Computed values

| crystal | symmetry | system | theory | remark | result |
|---|---|---|---|---|---|
| bare TiN(100) surface | - | surface Ti atom (bonded to 5 N, and to O of the adsorbate; 0.2 Å above the adsorbate-free surface's top heavy atom) beside intact adsorbed butanal, coverage = 0.86/nm2 | r2SCAN+rVV10 | - | shortest Ti–N bond length 2.13 angstrom; largest bond length d(Ti–N) 2.30 angstrom; d(Ti–O_ads) 1.83 angstrom |
| elementary step SiH2Cl* → SiHCl* + H* on the Si-terminated (210) surface of HfSi (cell with b < c < a) | - | - | r2SCAN+rVV10//rev-vdW-DF2 | not checked against measurements | ΔE of reaction with adsorbates at infinite separation 0.04 eV |
| beta-silicon nitride | P6_3/m, hexagonal | O_N–C_Si pair, charge -2, spin 1/2, on the N site with 3 Si at a mean 1.74 Å, about C1 symmetry, nucleus: Si with 4 N at 1.72 to 1.74 Å, 2.51 Å from the atom with the most spin | HSE06 | - | atomic spin population (Voronoi partitioning) 0.007 electrons; spin-up minus spin-down s occupation in the atom's PAW sphere 0.001 electrons; site-projected net spin of p character (PAW sphere) 0.001 electrons; Nd↑ − Nd↓ in the atom's PAW sphere 0.003 electrons |
| gas-phase negative ion formation via e⁻ + TiF4(PH3) → TiF3(PH3)⁻ + F | - | - | PBE0-D3(BJ)//ωB97X-D3(BJ) | not checked against measurements | thermochemical reaction threshold ΔE(0 K) 4.57 eV |
| Ru(0001) + (2×2)-O_hcp at θ = 1/4 | - | reaction Hf(NMe2)4 → Hf(NMe2)3* + NMe2* (Hf(NMe2)4 = tetrakis(dimethylamido)hafnium), at a gas pressure of 10 Pa, in a 1.01 nm² simulation cell | transition-state theory on optB88-vdW//r2SCAN+rVV10 | r2SCAN+rVV10 missed its lab check on sticking probabilities; crowded by its periodic images; the saddle may be that of another motion | log10(k/s⁻¹) from the adsorbed state at 250 °C 9.8 |
| MgAu2Ga | P6_3/mmc, hexagonal | - | LAK | not checked against measurements | total Fermi surface area, summed over both spins 21.6 Å⁻²; Fermi velocity averaged over the Fermi surface 12.5 ×10⁵ m/s; Fermi-level DOS per atom 0.203 states/(eV atom) |
| Te-doped polar orthorhombic HfO2 (Pca2₁) with Te on 3.12% of cation sites | - | fully relaxed Hf31TeO64 supercell, one special quasi-random structure | r2SCAN+rVV10 | - | density 10.427 g/cc; effective frequency of the polar phonons 306 cm^-1 |
| platinum dialuminide (PtAl2) | Fm-3m, cubic | Al_i | r2SCAN + dilute-defect thermodynamics | not checked against measurements | effective E_f of the defect in stoichiometric material at low T 0.55 eV |
| Mo(CH3)Cl3 adsorbed on Mo(111) | - | - | rev-vdW-DF2 | some starts fell apart, so it may be short-lived | largest Mo-Cl bond length inside the adsorbate 2.75 angstrom |
| CO on GaN(0001) with 75% of top Ga sites capped by OH and 25% by H2O | - | coverage 0.95 per nm², reacted: CHO2 (with OH from the surface, on Ga) | rev-vdW-DF2//r2SCAN+rVV10 | not checked against measurements; the slab has an unscreened polarization field; the surface is metastable, as it has a lower form; other products may be lower | reactive adsorption energy from the gas (negative if exothermic) -0.97 eV |
| gas-phase dissociative electron attachment e⁻ + AsH2(SiMe3) → AsH(SiMe3)⁻ + H | - | - | r2SCAN-D4//ωB97X-D3(BJ) | not checked against measurements | thermochemical reaction threshold ΔE(0 K) 1.54 eV |
| NiPdAs | P-62m, hexagonal | at the r2SCAN equilibrium geometry | r2SCAN + Boltzmann transport with a constant relaxation time | this method missed its lab check on Hall coefficients for a constant mean free path | ordinary RH at 295 K (H ∥ a, low-field limit, negative if electron-like) 1.76 ×10⁻¹⁰ m³/C; ordinary weak-field Hall coefficient at 295 K with the field along the c axis (negative for electron-like carriers) -1.68 ×10⁻¹⁰ m³/C; ordinary Hall coefficient R0 in the weak-field limit at 295 K, averaged over directions (negative for electron-like carriers) 0.613 ×10⁻¹⁰ m³/C |
| clean Ir(111) | - | C atom (in C5H5; bonded to H and 2 C, and to Ir of the surface; C-C 1.49 Å, C-surface Ir 2.11 Å) of the adsorbed product of the step RuCp2 → Ru(C5H5)* + C5H5*, coverage = 0.98/nm2 | PBEsol ΔSCF on r2SCAN+rVV10 geometries | its lab check passed, but had no case like this; the product may have lower forms | C 1s core-level binding energy relative to EF (calibrated against one experimental peak) 284.06 eV |
| Ta–Cl bond cleavage in adsorbed TaCl, leaving Ta* and Cl*, on TaSi2(10-12) with Si termination | - | - | rev-vdW-DF2 | - | length of the breaking Ta-Cl bond in the transition state 3.43 angstrom; magnitude of the imaginary vibrational wavenumber at the saddle point, slab kept rigid 131 cm^-1; net Bader charge of the adsorbate at the transition state 0.06 e; ΔE_ZPE‡ for the forward reaction -0.01 eV |
| MgGa | I4_1/a, tetragonal | at the r2SCAN equilibrium geometry | r2SCAN + SOC + Boltzmann transport with a constant mean free path | not checked against measurements | [ρ(B) − ρ(0)]/ρ(0) (orbital, B ⊥ J, mean of three axes, Bλ = 100 T nm) 3.4 %; [ρ(B) − ρ(0)]/ρ(0) (orbital, B ⊥ J, mean of three axes, Bλ = 1000 T nm) 63 %; longitudinal orbital MR (three-axis average, field × mean free path = 100 T nm) 2.0 %; longitudinal orbital MR (three-axis average, field × mean free path = 1000 T nm) 29 % |
| the reaction Hf(NH)Cl3* → HfNCl3* + H* on Hf/N-terminated HfN(100) | - | - | r2SCAN+rVV10//rev-vdW-DF2 | the same calculation in rev-vdW-DF2 missed its lab check; the program warned about an electronic state | transition-state energy relative to the adsorbed reactant 1.82 eV |
| adsorbed Cu monomer at a type-B step (triangular microfacet) on Pt(111) | - | - | transition-state theory on RPBE with PBEsol's prefactor | the same calculation in r2SCAN+rVV10 missed its lab check on barriers; the program warned about an electronic state | hopping rate per path for step descent at 25 °C 1.1e+06 s⁻¹; hopping rate per path for step descent at 100 °C 2.2e+07 s⁻¹; hopping rate per path for step descent at 250 °C 6.3e+08 s⁻¹; hopping rate per path for step descent at 400 °C 4.1e+09 s⁻¹ |
| Li2ZnGe | P63/mmc | r2SCAN structure | PBEsol + Boltzmann transport with a constant mean free path | not checked against measurements | [ρ(B) − ρ(0)]/ρ(0) (orbital, B ⊥ J, mean of three axes, Bλ = 100 T nm) 2.5 %; [ρ(B) − ρ(0)]/ρ(0) (orbital, B ⊥ J, mean of three axes, Bλ = 1000 T nm) 54 %; longitudinal orbital MR (three-axis average, field × mean free path = 100 T nm) 0.20 %; longitudinal orbital MR (three-axis average, field × mean free path = 1000 T nm) 3.5 % |
| gas-phase reaction Ge(allyl)2 → Ge(allyl) + allyl | - | - | PBE0-D3(BJ) | - | shortest Ge-C bond to the ligand that leaves, measured in the reactant before dissociation 2.054 angstrom; largest Ge-C separation between the centre and the leaving ligand in the reactant 3.971 angstrom; summed Wiberg-Mayer bond order to the departing ligand 0.90; inverse compliance constant of the breaking bond 163 N/m; q_Bader(leaving ligand) in the reactant -0.42 e; electronic dissociation energy to unrelaxed fragments 266 kJ/mol |
| Rh(CH2CHCH2)(CO)2* + O* → Rh(CO)2* + CH2CHCH2O* step on the (111) surface of Rh | - | - | optB88-vdW//rev-vdW-DF2 | the same calculation in rev-vdW-DF2 missed its lab check; the saddle is only one stage's, and another may be higher; DFT didn't follow the whole path | Ea relative to separately adsorbed reactants 1.61 eV |
| pristine p(2×2)-reconstructed Si(100) with buckled dimers | - | C atom (in CH3; bonded to 3 H, and to Si of the surface) of reacted AlMe2Cl (split into CH3AlCl (on Si) and CH3 (on Si)), coverage = 0.85/nm2 | r2SCAN on r2SCAN+rVV10 geometries | other products may be lower | atoms-in-molecules (AIM) charge on C in the ground state -0.68 e; C Bader charge (core-hole state, incl. hole charge) -1.39 e; Bader electrons gained by the adsorbate upon core-hole creation (overestimates the charge transfer) 0.27 |
| Σ5 (210) symmetric tilt grain boundary about the [001] axis in L12 Al3Sc, with Si substituting for Al | - | solute concentration per unit boundary area: 2.68 nm⁻² | LAK + Landauer transport | the same calculation in r2SCAN missed its lab check on pure metals' clean boundaries; may not be converged | excess specific resistance relative to the clean boundary 0.23 fΩ m²; areal resistance 1.79 fΩ m²; average electron reflection coefficient 50.7 %; area-normalized Landauer conductance 0.2830 ×10¹⁵ S/m² |
| gas-phase dissociative ionization e⁻ + GeMe3I → GeMe3 + I⁺ + 2 e⁻ | - | - | PBE0-D3(BJ)//ωB97X-D3(BJ) | not checked against measurements | thermochemical reaction threshold ΔE(0 K) 13.56 eV |
| the second transition state in the aqueous cleavage of the Si-Si bond of Si(OH)3-SiH3 (a cluster model of silicon) by water (helped by F⁻) | - | 3 further explicit waters, etchant at 1 mol/L, associative path; at this point: Si-Si breaks and H transfer | ωB97M-V/SMD//B3LYP-D4 | - | Wiberg bond index of the Si–Si bond to the leaving group 0.36; intrinsic atomic orbital (IAO) charge on the Si center 1.80 e; leaving-silicon IAO charge -0.19 e |